Simulation summary

## RuNi, (101)-cut slab, slab thickness ca. 8 Å, Miller indices {111} in the underlying cubic lattice, Cu substitution at the outermost Ni positions
LDA (VWN) results
average DOS within approximately ±0.2 eV of the Fermi level: 1.317 states/eV per atom